We ran at 1550 nm, r²SCAN carried to HSE06's gap by Miller's rule on monoclinic Zn(IO3)2 (P21) and found that its maximum SHG coefficient d for all-parallel polarizations at 1550 nm is 7.80 pm/V, its orientationally averaged second-order non-linear coefficient d for a 1550 nm pump is 6.14 pm/V, its d_eff²/n³ for phase-matched SHG at 1550 nm is 1.16 pm²/V² and its maximum phase-matched d_eff at 1550 nm is 2.86 pm/V.